Computed values

compound, case, method, remark, "average energy of the spin-majority Mo d-derived level within the conduction band, referenced to the valence-band maximum [eV]", bottom edge of the Mo d level (majority spin) in the CB relative to the VBM [eV], top of the majority-spin Mo d level in the conduction band above the valence band edge [eV], filling of the majority-spin Mo d level in the conduction band [%], share on Mo of the majority-spin Mo d level in the conduction band [%]
"Mo_Zn-doped MgZnO2 (Pmc21) at 6.25% site fraction, 1.3×10²¹ Mo/cm³", "ordered alloy, periodic array of neutral dopants, at the undoped r2SCAN lattice, site symmetry 1, no spin-orbit coupling", HSE06 on r2SCAN geometries, "not checked against measurements; another form is close in energy, and other methods may prefer it", 5.67, 5.65, 5.70, 0.0, 62